{"compound": "SiH(CH3)3 coadsorbed with acac on Ru(0001) (acac preadsorbed at 2.5 nm⁻²)", "system": "1.59 nm² cell, acac: acetylacetonate", "method": "r2SCAN+rVV10//rev-vdW-DF2", "remark": "the same calculation in rev-vdW-DF2 missed its lab check on clean surfaces; it may split as it lands; the clean surface's cell may differ in width", "change in adsorption energy from the clean surface (positive if weaker) [eV]": 0.12}
{"compound": "SiHI2 on the Si-terminated tetragonal WSi2(112) surface at an initial F coverage of 14.5 atoms/nm²", "system": "lateral cell area: 1.24 nm²", "method": "r2SCAN+rVV10//rev-vdW-DF2", "remark": "the same calculation in rev-vdW-DF2 missed its lab check on clean surfaces; the surface itself rearranges; the layer rearranges into a higher form than its reference, and a lower one may exist; an adsorbed state may be short-lived; the layer has a lower arrangement that the search missed; may include a further rebuilding of the surface", "change in adsorption energy from the clean surface (positive if weaker) [eV]": 0.40}